{"compound": "tetragonal Sc4AsSe4", "space_group": "No. 87", "method": "r²SCAN", "plasma frequency [eV]": 2.82, "rms Fermi velocity [×10⁵ m/s]": 4.76, "resistivity times mean free path [×10⁻¹⁶ Ω m²]": 30.2, "lowest plasma frequency [eV]": 2.78, "highest plasma frequency [eV]": 2.89, "resistivity times mean free path along best axis [×10⁻¹⁶ Ω m²]": 29.3}
{"compound": "tetragonal ZrNbAg2Ge4", "space_group": "No. 99", "method": "r²SCAN", "plasma frequency [eV]": 3.18, "rms Fermi velocity [×10⁵ m/s]": 5.20, "resistivity times mean free path [×10⁻¹⁶ Ω m²]": 27.5, "lowest plasma frequency [eV]": 2.16, "highest plasma frequency [eV]": 3.58, "resistivity times mean free path along best axis [×10⁻¹⁶ Ω m²]": 21.9}
{"compound": "monoclinic Sr4RhSb", "space_group": "No. 15", "method": "r²SCAN", "plasma frequency [eV]": 1.71, "rms Fermi velocity [×10⁵ m/s]": 3.42, "resistivity times mean free path [×10⁻¹⁶ Ω m²]": 61.3, "lowest plasma frequency [eV]": 1.28, "highest plasma frequency [eV]": 2.11, "resistivity times mean free path along best axis [×10⁻¹⁶ Ω m²]": 44.3}
{"compound": "MoFeCo6", "space_group": "P4/mmm", "method": "r²SCAN", "plasma frequency [eV]": 3.88, "rms Fermi velocity [×10⁵ m/s]": 2.62, "resistivity times mean free path [×10⁻¹⁶ Ω m²]": 10.2, "lowest plasma frequency [eV]": 3.80, "highest plasma frequency [eV]": 4.03, "resistivity times mean free path along best axis [×10⁻¹⁶ Ω m²]": 9.33}
{"compound": "monoclinic Sr2CaBiO6", "space_group": "No. 14", "method": "r²SCAN", "plasma frequency [eV]": 0.65, "rms Fermi velocity [×10⁵ m/s]": 0.79, "resistivity times mean free path [×10⁻¹⁶ Ω m²]": 98.3, "lowest plasma frequency [eV]": 0.56, "highest plasma frequency [eV]": 0.74, "resistivity times mean free path along best axis [×10⁻¹⁶ Ω m²]": 80.9}
{"compound": "TaCo3B2", "space_group": "Imma", "method": "r²SCAN", "plasma frequency [eV]": 2.91, "rms Fermi velocity [×10⁵ m/s]": 2.53, "resistivity times mean free path [×10⁻¹⁶ Ω m²]": 16.2, "lowest plasma frequency [eV]": 1.80, "highest plasma frequency [eV]": 4.10, "resistivity times mean free path along best axis [×10⁻¹⁶ Ω m²]": 8.83}
{"compound": "orthorhombic La2PdGe3", "space_group": "No. 69", "method": "r²SCAN", "plasma frequency [eV]": 2.55, "rms Fermi velocity [×10⁵ m/s]": 3.11, "resistivity times mean free path [×10⁻¹⁶ Ω m²]": 25.6, "lowest plasma frequency [eV]": 2.40, "highest plasma frequency [eV]": 2.72, "resistivity times mean free path along best axis [×10⁻¹⁶ Ω m²]": 22.9}
{"compound": "cubic LuV2Al20", "space_group": "No. 227", "method": "r²SCAN", "plasma frequency [eV]": 2.67, "rms Fermi velocity [×10⁵ m/s]": 3.66, "resistivity times mean free path [×10⁻¹⁶ Ω m²]": 28.3}
{"compound": "orthorhombic LaPd2Si", "space_group": "No. 63", "method": "r²SCAN", "plasma frequency [eV]": 4.27, "rms Fermi velocity [×10⁵ m/s]": 5.04, "resistivity times mean free path [×10⁻¹⁶ Ω m²]": 14.3, "lowest plasma frequency [eV]": 4.04, "highest plasma frequency [eV]": 4.62, "resistivity times mean free path along best axis [×10⁻¹⁶ Ω m²]": 12.5}
{"compound": "Ni4Al11", "space_group": "P-1", "method": "r²SCAN", "plasma frequency [eV]": 4.55, "rms Fermi velocity [×10⁵ m/s]": 6.01, "resistivity times mean free path [×10⁻¹⁶ Ω m²]": 15.5, "lowest plasma frequency [eV]": 4.09, "highest plasma frequency [eV]": 4.83, "resistivity times mean free path along best axis [×10⁻¹⁶ Ω m²]": 14.3}
{"compound": "tetragonal MgV4Rh5", "space_group": "No. 123", "method": "r²SCAN", "plasma frequency [eV]": 4.51, "rms Fermi velocity [×10⁵ m/s]": 3.75, "resistivity times mean free path [×10⁻¹⁶ Ω m²]": 9.78, "lowest plasma frequency [eV]": 3.45, "highest plasma frequency [eV]": 4.95, "resistivity times mean free path along best axis [×10⁻¹⁶ Ω m²]": 8.36}
{"compound": "tetragonal BaMgAgSn2", "space_group": "No. 119", "method": "r²SCAN", "plasma frequency [eV]": 3.92, "rms Fermi velocity [×10⁵ m/s]": 8.06, "resistivity times mean free path [×10⁻¹⁶ Ω m²]": 26.2, "lowest plasma frequency [eV]": 3.29, "highest plasma frequency [eV]": 4.20, "resistivity times mean free path along best axis [×10⁻¹⁶ Ω m²]": 23.6}
{"compound": "Zr3Ni2Ga6", "space_group": "Pmmn", "method": "r²SCAN", "plasma frequency [eV]": 1.88, "rms Fermi velocity [×10⁵ m/s]": 2.52, "resistivity times mean free path [×10⁻¹⁶ Ω m²]": 37.9, "lowest plasma frequency [eV]": 1.64, "highest plasma frequency [eV]": 2.24, "resistivity times mean free path along best axis [×10⁻¹⁶ Ω m²]": 27.6}
{"compound": "AgCuS2", "space_group": "Pmmm", "method": "r²SCAN", "plasma frequency [eV]": 4.38, "rms Fermi velocity [×10⁵ m/s]": 6.00, "resistivity times mean free path [×10⁻¹⁶ Ω m²]": 15.7, "lowest plasma frequency [eV]": 3.12, "highest plasma frequency [eV]": 5.87, "resistivity times mean free path along best axis [×10⁻¹⁶ Ω m²]": 9.07}
{"compound": "tetragonal RhPdGaAl", "space_group": "No. 99", "method": "r²SCAN", "plasma frequency [eV]": 6.00, "rms Fermi velocity [×10⁵ m/s]": 7.63, "resistivity times mean free path [×10⁻¹⁶ Ω m²]": 11.8, "lowest plasma frequency [eV]": 5.24, "highest plasma frequency [eV]": 7.28, "resistivity times mean free path along best axis [×10⁻¹⁶ Ω m²]": 9.24}
{"compound": "ErAl2Ge2", "space_group": "P-3m1", "method": "r²SCAN", "plasma frequency [eV]": 5.01, "rms Fermi velocity [×10⁵ m/s]": 8.64, "resistivity times mean free path [×10⁻¹⁶ Ω m²]": 17.8, "lowest plasma frequency [eV]": 1.84, "highest plasma frequency [eV]": 6.00, "resistivity times mean free path along best axis [×10⁻¹⁶ Ω m²]": 12.7}